Calculated properties

Crystal  Space group  Case  Method  Result
lanthanum nickel cadmium silicide (LaNiCdSi)  Cmmm, #65  -  PBE  volume 20.8 Å³ per atom
niobium molybdenum nitride (Nb<sub>3</sub>Mo<sub>5</sub>N<sub>8</sub>)  Cm, #8  +0.8% axial strain in the [100] direction  PET-MAD-S 1.6 (machine-learned potential)  energy relative to the unstrained cell -2.620 meV/atom; uniaxial stress, positive in tension -1.449 GPa